Task: estimate the TASK result for oxygen interstitial near the heterointerface of an amorphous Al2O3 film on amorphous InGa3Zn2O8 (amorphous Al2O3 layer, 2.9 Å away from interface 2, bonded to 4 aluminum atom(s) when the charge is +2 and 3 when it is -2) (remark: one site in one model; the glass itself may hold the carrier; the same calculation in HSE06 missed its lab check).
Answer: ε(0/-2) − E_VBM, a-InGa3Zn2O8 0.98 eV

Q: What does r2SCAN give for hydrogen interstitial near the heterointerface of an amorphous HfO2 film on amorphous InGa3Zn2O8 (amorphous HfO2 layer, 3.4 Å away from interface 2, bonded to 1 oxygen when the charge is +1 and to 2 hafnium when it is -1) (remark: one site in one model; one charge is only metastable; the same calculation in HSE06 missed its lab check)?
A: The ε(+1/0) − E_VBM, a-InGa3Zn2O8 is 4.20 eV and the ε(+1/-1) − E_VBM, a-InGa3Zn2O8 is 2.69 eV.